Calculated properties

r²SCAN predicts that a (111)-oriented eta-carbide-type Ti3Cu3O surface has a H adsorption energy (r2SCAN) of -1.22 eV. r²SCAN gives rhombohedral LaPt12Cu21Zn2 (space group R-3) a total magnetic moment per atom of 0.00 Bohr magnetons per atom.